First-principles data

When MgCdZn4O6 in P2/m is calculated with MACE-MPA-0 (machine-learned potential) (remark: without LO-TO splitting), the highest phonon wavenumber at q = 0 (without LO–TO splitting) is 529 1/cm. When orthorhombic InGa2Sb3 (indium gallium antimonide) in No. 44 ((001)-plane biaxial strain: -1%) is calculated with PBEsol, the ΔE vs. the undeformed cell is 1.535 meV atom⁻¹ and the average in-plane stress (σxx + σyy)/2 (tensile > 0) is -0.770 GPa. We ran LAK on orthorhombic VWO5 (vanadium tungsten oxide) in No. 31 and found that its maximum local spin moment is 0.946 μB. When orthorhombic AsPSnZn in No. 25 is calculated with r2SCAN, the lattice constant a is 4.073 Å, the length of lattice vector b is 4.080 Å, the lattice parameter c is 5.743 Å, the density is 5.045 g/cm^3 and the average nearest-neighbour interatomic distance is 2.441 Å.